Simulation summary

Experiment gives Co (fcc, Fm-3m) a work function of 5 eV. The (110) surface plane of cobalt (Fm-3m) (film 6.1 angstroms in thickness) was studied in PBEsol, where its vacuum work function equals 4.61 eV. Within LDA, the (110) surface plane of LiRh2As (Fm-3m) (film 10.3 angstroms in thickness) is found to have a vacuum work function of 4.33 eV.